DFT results

manganese monoarsenide [No. 194] by r²SCAN => largest atomic moment 3.96 μB, magnetisation 1.29 T, size of the spin polarisation at Fermi level 49 %, lead of parallel spins over the best other order 43 meV per magnetic atom [observed: MnAs (NiAs type, P63/mmc): ordered moment = 3.4 μB (for Mn); MnAs (hexagonal, P63/mmc): saturation magnetisation = 0.842 T]
NiCuLa₂O₅ [No. 123] by r²SCAN => largest atomic moment 1.31 μB, magnetisation 0.00 T, lead of parallel spins over the best other order -51 meV per magnetic atom